Computed values

LaAuSi (space group Pmmm) | r²SCAN | density: 8.637 g/cm³ | mean distance to the nearest neighbour: 2.721 Å | lattice constant a: 4.239 Å | lattice constant b: 4.356 Å | lattice constant c: 7.579 Å | mean distance from the Au site to its 3 nearest neighbours: 2.582 Å
Ta3Mo2Co (space group P4/mmm) | GGA-PBEsol (remark: without LO-TO splitting) | highest zone-center phonon frequency: 241 cm-1
B2 PdCu, P = 12 GPa | r²SCAN | density of states within about 0.2 eV of the Fermi level: 0.784 states/eV per atom | mean Fermi velocity: 3.605 10⁵ m/s
Hf2Ta2CN3 (space group P3m1) | HISS | density of states within about 0.2 eV of the Fermi level: 0.300 states/eV per atom
CaY4Se7 (space group Cm) | PBEsol+U | mean electron effective mass: 0.56 m_e
Sc2RuIr (space group Fm-3m) | GGA-PBEsol | bulk modulus: 173 GPa
Na2PbSb2 (space group Ibam) | GGA-PBEsol | lowest optical phonon at the zone centre (negative if imaginary): 14.74 cm⁻¹
AlPS2Se2 (space group C2) | PET-OMat-S+D3(BJ) (machine-learned potential) | shear modulus (Hill average): 16.17 GPa | Young's modulus (Hill average): 41.40 GPa | Poisson's ratio (Hill average): 0.280 | longitudinal speed of sound in a polycrystal: 3.992 km/s | transverse speed of sound in a polycrystal: 2.206 km/s | elastic Debye temperature: 256.1 K
LaSc2Al3N6 (space group P3m1), at the lattice parameters of YSc2Al3N6 | GGA-PBEsol | density of states within about 0.4 eV of the Fermi level: 0.190 states/eV per atom
HfW2C3 (space group P-3m1) | AM05 | density of states within about 0.2 eV of the Fermi level: 0.440 states/eV per atom
CsSbSTe (space group R3m) | PBEsol+D3(BJ) | mean electron effective mass: 0.16 m_e
Sc4SbTe4 (space group C2/m), -3% [001] uniaxial strain | GGA-PBEsol | density of states within about 0.2 eV of the Fermi level: 0.319 states/eV per atom | energy relative to the unstrained cell: 4.777 meV/atom | uniaxial stress, positive in tension: -1.927 GPa
ScPdCuSn (space group F-43m) | PET-MAD-S 1.6 (machine-learned potential) | volume: 16.8 Å³/atom
CsRbLi2Se2 (space group P4mm) | SG4 | calculated smallest direct gap: 2.438 eV
Ba2CoSbO6 (space group Fm-3m) | r²SCAN (remark: not the ground state) | volume: 13.2 Å³/atom
SrAgZnGa2 (space group I-4m2) | HSE | volume: 21.6 Å³/atom